Computed values

Compound  Space group  System  Method  ΔE$_{f}$ [eV atom⁻¹]
InGa7N8  P3m1  -  HSE06  -0.41
TeSeO$_{4}$  P4$_{2}$/m  -  r²SCAN+D4  -0.93
HfOsTe  F-43m  -  r²SCAN+rVV10  -0.46
Ca$_{2}$Hf$_{5}$O$_{12}$  P1  spin polarisation off  HSE06  -3.52
Ba$_{2}$PtIn$_{2}$BiAs$_{2}$  P3m1  -  r²SCAN+rVV10  -0.77
KSrBi  Pnma  -  r²SCAN  -0.89
ScCuAl$_{4}$  I4/mmm  -  r²SCAN  -0.39
Zn$_{3}$Be$_{2}$S$_{5}$  Cm  -  HSE06  -1.03
LaMo5ReS6Se2  No. 1  -  r²SCAN  -1.05
BaZn$_{2}$Ga$_{2}$  I4/mmm  -  PBEsol  -0.36
Rb2Ba3Ta2W2O15  P-3m1  -  r²SCAN  -2.92
GeSbTe$_{3}$  C2/m  -  HSE06+D3  -0.08